DFT results

We ran r²SCAN on tetragonal CoLaGeN (space group No. 129) and found that its bulk modulus B is 145 GPa.

When monoclinic Cd2Ge2As3P (space group No. 5) is calculated with r²SCAN, the bulk modulus B is 64 GPa.

We ran r²SCAN+rVV10 on tetragonal Sr4Sb2O (space group No. 139) and found that its bulk modulus B is 39 GPa.

We ran r²SCAN on tetragonal Al4ThC4 (space group No. 87) and found that its bulk modulus B is 172 GPa.